Computed values

Compound  Space group  Case  Functional  Remark  Result
barium monosilicide (BaSi)  Cmcm  (001) facet, 4.1 Å thick film  PBEsol  -  mean density of states in a window of roughly ±0.2 eV centred on EF 1.135 states/eV per atom
AuPdSn2  P-3m1  -  r2SCAN+SOC  -  mean density of states in a window of roughly ±0.2 eV centred on EF 0.359 states/eV per atom; mean Fermi speed 9.577 10⁵ m/s
tetragonal diplatinum silicide  -  (101) facet, 9.9 Å thick film  revPBE  -  mean density of states in a window of roughly ±0.2 eV centred on EF 0.350 states/eV per atom
CsCl-type LiPd  -  (110) facet, 6.2 Å thick film  revPBE  -  mean density of states in a window of roughly ±0.2 eV centred on EF 0.346 states/eV per atom
CaAg  Cmcm  -  LDA  -  mean density of states in a window of roughly ±0.2 eV centred on EF 0.559 states/eV per atom; mean Fermi speed 5.542 10⁵ m/s
InBP2  R3m  -  PBE  -  mean density of states in a window of roughly ±0.2 eV centred on EF 0.054 states/eV per atom
Hf3Se5Te  Cm  isolated sheet, 2 ML  PBE+D3(BJ)  doubtful  mean density of states in a window of roughly ±0.2 eV centred on EF 0.091 states/eV per atom
orthorhombic NiGe  Pnma  (001) surface, 5.7 Å film  optB88-vdW  -  mean density of states in a window of roughly ±0.2 eV centred on EF 0.503 states/eV per atom
Ti2ZnSi  Pmmm  (110) surface, 9.0 Å film  optB88-vdW  -  mean density of states in a window of roughly ±0.2 eV centred on EF 1.078 states/eV per atom
TiRuSi  -  film with its surfaces parallel to the (001) planes, with a thickness of about 7 Å, orientation given in the ordered crystal's own axes  LDA  -  mean density of states in a window of roughly ±0.2 eV centred on EF 1.067 states/eV per atom
double perovskite Ba2LiOsO6  -  (110) facet, 5.7 Å thick film  PBEsol  -  mean density of states in a window of roughly ±0.2 eV centred on EF 0.548 states/eV per atom
LiZn3  P63/mmc  (0001) facet, 6.6 Å thick film  PBE  -  mean density of states in a window of roughly ±0.2 eV centred on EF 0.379 states/eV per atom